Computed values

AcNaO8W2 [I-4, tetragonal]
functional: HSE06
calculated band-gap energy: 5.94 eV

Ba2O5Pu [C2/c, monoclinic]
functional: r²SCAN+U
enthalpy of formation: -3.04 eV per atom